Computed values

When LiPbSmCl6 [P-31c, #163] is calculated with r²SCAN+rVV10, the electrons per atom (filled shells, Pb 6s) is 2.0, the band centre from the valence band top (filled shells, Pb 6s) is -5.83 eV, the electrons per atom (filled shells, Pb 6p) is 1.2, the electrons per atom (filled shells, Sm 5d) is 1.6, the electrons per atom (filled shells, Cl 3p) is 5.5 and the band centre from the valence band top (filled shells, Cl 3p) is -1.78 eV.
When YTh3P4 [Pm-3m] is calculated with DFT (r2SCAN), the electrons per atom (filled shells, Y 4d) is 1.9, the electrons per atom (filled shells, Th 6d) is 2.7, the electrons per atom (filled shells, Th 5f) is 0.5, the band centre from the Fermi level (filled shells, Th 5f) is -2.17 eV, the electrons per atom (filled shells, P 3p) is 3.7 and the band centre from the Fermi level (filled shells, P 3p) is -3.19 eV.
When YTiBO5 [C2/c, #15] is calculated with DFT (r2SCAN), the electrons per atom (filled shells, Y 4d) is 1.1, the band centre from the valence band top (filled shells, Y 4d) is -2.66 eV, the electrons per atom (filled shells, Ti 3d) is 1.9, the band centre from the valence band top (filled shells, Ti 3d) is -3.25 eV, the electrons per atom (filled shells, B 2p) is 1.0 and the band centre from the valence band top (filled shells, B 2p) is -4.64 eV.
When YCuZnAs2 [P3m1, #156] is calculated with DFT (r2SCAN), the electrons per atom (filled shells, Y 4d) is 2.1, the electrons per atom (filled shells, Cu 3d) is 9.8, the band centre from the valence band top (filled shells, Cu 3d) is -3.19 eV, the electrons per atom (filled shells, Zn 3d) is 10, the band centre from the valence band top (filled shells, Zn 3d) is -8.19 eV and the electrons per atom (filled shells, As 4s) is 1.6.
When Ni5Si3 [I4cm, #108] is calculated with DFT (r2SCAN), the electrons per atom (filled shells, Ni 3d) is 8.9, the band centre from the Fermi level (filled shells, Ni 3d) is -2.59 eV, the electrons per atom (filled shells, Si 3p) is 3.1 and the band centre from the Fermi level (filled shells, Si 3p) is -4.94 eV.
We ran DFT (r2SCAN) on Sr2IrCu3Sn4 [P-4m2, #115] and found that its electrons per atom (filled shells, Sn 5p) is 3.2 and its band centre from the Fermi level (filled shells, Sn 5p) is -2.92 eV.
We ran DFT (r2SCAN) on Y5Ga2Si2 [Cmce, #64] and found that its electrons per atom (filled shells, Si 3p) is 3.1 and its band centre from the Fermi level (filled shells, Si 3p) is -2.39 eV.
We ran DFT (r2SCAN) on TaNi4Ga3 [R-3m, #166] and found that its electrons per atom (filled shells, Ta 5d) is 4.1, its band centre from the Fermi level (filled shells, Ta 5d) is -3.33 eV, its electrons per atom (filled shells, Ni 3d) is 8.9, its band centre from the Fermi level (filled shells, Ni 3d) is -2.34 eV, its electrons per atom (filled shells, Ga 4s) is 1.1 and its band centre from the Fermi level (filled shells, Ga 4s) is -7.76 eV.
We ran DFT (r2SCAN) on EuIn2 [P63/mmc] and found that its electrons per atom (filled shells, In 5p) is 2.0 and its band centre from the Fermi level (filled shells, In 5p) is -2.48 eV.
We ran r²SCAN+rVV10 on gray As [R-3m, #166] and found that its electrons per atom (filled shells, As 4s) is 1.8, its band centre from the Fermi level (filled shells, As 4s) is -11.32 eV, its electrons per atom (filled shells, As 4p) is 3.2 and its band centre from the Fermi level (filled shells, As 4p) is -4.34 eV.
When Sc5RuGa4 [P4/mmm] is calculated with DFT (r2SCAN), the electrons per atom (filled shells, Sc 3d) is 1.9, the band centre from the Fermi level (filled shells, Sc 3d) is -1.95 eV, the electrons per atom (filled shells, Ru 4d) is 7.4, the band centre from the Fermi level (filled shells, Ru 4d) is -2.17 eV, the electrons per atom (filled shells, Ga 4s) is 1.2 and the band centre from the Fermi level (filled shells, Ga 4s) is -6.70 eV.
When C7H5Cl2O2Re [P2_1/m, #11] is calculated with r²SCAN+rVV10, the electrons per atom (filled shells, O 2p) is 4.4, the band centre from the valence band top (filled shells, O 2p) is -6.39 eV, the electrons per atom (filled shells, Cl 3p) is 5.4 and the band centre from the valence band top (filled shells, Cl 3p) is -2.24 eV.
We ran DFT (r2SCAN) on La2Pt5B [I4mm, #107] and found that its electrons per atom (filled shells, B 2p) is 2.5 and its band centre from the Fermi level (filled shells, B 2p) is -4.42 eV.
When Ca4ZnAl3 [Pmm2, #25] is calculated with DFT (r2SCAN), the electrons per atom (filled shells, Zn 3d) is 10, the band centre from the Fermi level (filled shells, Zn 3d) is -7.17 eV, the electrons per atom (filled shells, Al 3p) is 3.1 and the band centre from the Fermi level (filled shells, Al 3p) is -1.64 eV.
When Ba4IrBr3 [P2/c, #13] is calculated with r²SCAN+rVV10, the electrons per atom (filled shells, Ba 5p) is 5.9, the band centre from the Fermi level (filled shells, Ba 5p) is -14.72 eV, the electrons per atom (filled shells, Ir 5d) is 8.8, the band centre from the Fermi level (filled shells, Ir 5d) is -2.28 eV, the electrons per atom (filled shells, Br 4p) is 5.8 and the band centre from the Fermi level (filled shells, Br 4p) is -6.10 eV.
When V12IrGe3 [Pmmm, #47] is calculated with DFT (r2SCAN), the electrons per atom (filled shells, Ge 4p) is 3.3 and the band centre from the Fermi level (filled shells, Ge 4p) is -3.74 eV.